Calculated properties

- ScMo₅ intermetallic (No. 65): r²SCAN near-Fermi-level density of states (DOS, window half-width ≈ 0.2 eV) 0.551 states/eV per atom
- Zn3Se2Te (Cc), (010) surface, 12.3 Å film: r²SCAN+D4 electron affinity χ 3.55 eV
- Nb₄Ir₃Rh intermetallic (No. 47), neutral interstitial boron (Bᵢ), 32 atoms per supercell, pure elements as reference: LDA (remark: doubtful: it includes the strain energy of another functional's geometry) formation energy E_f -0.51 eV
- Rh3Pd (P4/mmm), (110) surface, 5.7 Å film: GAM near-Fermi-level density of states (DOS, window half-width ≈ 0.2 eV) 1.927 states/eV per atom